First-principles data

Q: What does r2SCAN on HSE06 geometries give for a cobalt interstitial (Co_i) in GaN (charge +1, spin 1, about C3v symmetry, nucleus: Ga with 4 N at 1.94 to 1.96 Å, 3.81 Å from the atom with the most spin, mean of 3 alike)?
A: The nuclear quadrupole coupling constant (NQCC) of gallium-69 is -2.95 MHz and the Voronoi spin population of the atom is 0.001 electrons.